Crystal & Space group & Theory & Result \\
\hline
Sc5TiAg4 & P4/mmm & r2SCAN & volume 20.2 Å³/atom \\
La₂NiGa₃ & No. 8 & r2SCAN & nearest neighbours (Ni–Ga) 2.49 Å; nearest neighbours (Ga–Ga) 2.69 Å; nearest neighbours (La–Ga) 3.07 Å \\
SrCaGa₄O₈ & No. 44 & r2SCAN shifted to the HSE06 gap & onset of direct absorption at 1 per μm 4.82 eV; computed onset above band gap 0.07 eV; onset of direct absorption at 10 per μm 5.39 eV; direct absorption at 589 nm 0.00 per μm; efficiency of an ideal solar cell 0.5 μm thick by direct absorption 0.0 % \\
Ba₂Pt₂Cu & No. 71 & r2SCAN & absorption of a small sphere in water (400 to 700 nm) 16 μm²/μm³; absorption of a small sphere in water (700 to 1350 nm) 6.1 μm²/μm³ \\